Simulation summary

cubic wolfram in Im-3m, no. 229, P bound to a monovacancy, vacancies in thermal equilibrium, P2 partial pressure of 1 bar, neglecting compound formation
functional: r2SCAN+rVV10 on rescaled r2SCAN geometries
remark: not checked against measurements
log₁₀ c_eq (dissolved P atoms per host atom, T = 100 °C): -7.7
log₁₀ c_eq (dissolved P atoms per host atom, T = 400 °C): -5.9
log₁₀ c_eq (dissolved P atoms per host atom, T = 800 °C): -5.0

free-standing wz-ZnO(0001) (bulk space group P6_3mc, thickness of 3 cation layers), 2×2 cell, with 1 × (O²⁻ added on the positive face and O²⁻ taken off on the negative face) per 36 Å² cell
functional: one-shot HSE06 on r2SCAN+rVV10 orbitals and geometries
remark: not checked against measurements
surface energy γ (mean of both faces): 1.48 J/m2
energy relative to bulk wurtzite (P63mc): 556.9 meV per cation

Mo in Im-3m, Ag on Mo's site
functional: LAK + defect scattering theory
dilute-limit defect resistivity per at.%: 6.26 μΩ cm per at.%

gas-phase dissociative electron attachment e⁻ + SiMe3I → SiMe3 + I⁻
functional: r2SCAN-D4//ωB97X-D3(BJ)
remark: not checked against measurements
0 K thermochemical threshold energy: 0.42 eV